First-principles data

| Compound | Symmetry | Case | Theory | Remark | Result |
|---|---|---|---|---|---|
| SO2/C54-TiSi2(001), clean surface | - | molecular adsorption, coverage 0.64 nm⁻² | r2SCAN+rVV10 | the thin slab distorts; the surface is metastable, as it has a lower form; at best metastable, as a reacted form is lower in r2SCAN+rVV10 | net Bader charge of the adsorbate -1.51 e; work function shift upon adsorption 0.17 eV |
| Q³ α-cristobalite SiO2(101) surface (4.9 SiOH nm⁻²) | - | band of the Si-O stretch of OH bonded to Si (mixed with the motion of the slab's own bonds; the lower in wavenumber of 2 such; one mode per cell) at the reacting site after the step O-H* + SiPh(OMe)3 → O-SiPh(OMe)2* + MeOH, simulation cell of 1.6 nm² | r2SCAN+rVV10 | not checked against measurements; the product may have lower forms | per-cell infrared absorption intensity for light polarized normal to the surface 110 km/mol |
| hydrogen interstitial defect in a-In-Ga-O, In/Ga = 2/1 | - | charge state -1, H forms a hydroxyl on an O with three In neighbours (2.11, 2.14, 2.35 Å), nearest other O 1.81 Å from H | r2SCAN | a learned potential made the glass; this method's wavenumbers just missed their lab check | O-H stretching frequency in the harmonic approximation 3518 cm-1; R_O-H 0.975 Å; net charge on H by Bader partitioning 0.59 e |
| wurtzite Al0.75Sc0.25N with Y on 16.7% of the cation sites | - | stress-free, one quasi-random Al28Sc12Y8N48 cell | r2SCAN | - | stiffened longitudinal acoustic velocity along c 8.05 km s⁻¹ |
| SiH4 on clean α-Al2O3(0001) | - | molecular adsorption, coverage 0.73 nm⁻² | r2SCAN+rVV10 | at best metastable, as a reacted form is lower in r2SCAN+rVV10 | length of the shortest adsorbate-to-surface H-Al bond 1.88 Å; largest Δr(Si–H) upon adsorption 0.042 Å |
| monoclinic HfO2 | No. 14 | Nb_Hf, total spin moment of 0 μB in the +1 charge state and 1 μB in the 0 charge state | DD-r2SCAN | such values missed their lab check | vertical emission energy for radiative capture of an electron by the defect in charge state +1 1.49 eV; E_abs for electron photoemission to the conduction band from q = 0 (vertical) 3.42 eV |
| the reaction Al(CH3CH(CH2)CH3)(acac)* → Al(CH3CH(CH2)CH3)* + acac* on Al/Ni-terminated NiAl(110) | - | acac: acetylacetonate | rev-vdW-DF2 | DFT didn't follow the whole path | Al-O separation at the saddle point for the dissociating bond 2.57 Å; imaginary frequency of the transition state (magnitude, rigid slab) 46 cm-1; net Bader charge of the adsorbate at the transition state -0.25 e; ΔE_ZPE‡ for the forward reaction -0.01 eV |
| bare amorphous InGaZnO4 substrate | - | O atom (in C5HF6O2; bonded to C, and to In of the surface) of reacted hexafluoroacetylacetone (enol) (split into C5HF6O2 (on In and Zn) and H (on O)), adsorption density 0.86 nm⁻² | r2SCAN ΔSCF on r2SCAN+rVV10 geometries | its lab check passed, but had no case like this; one small patch, and a learned potential made the glass; other products may be lower | E_B(O 1s) (adsorbate-free surface E_vac = 0, calibrated to one experimental line) 538.21 eV; O 1s core-level shift with respect to the substrate line 2.17 eV; initial-state term of ΔE_B(O 1s) relative to the substrate line 1.58 eV; final-state contribution to the O 1s core-level shift relative to the substrate peak 0.59 eV |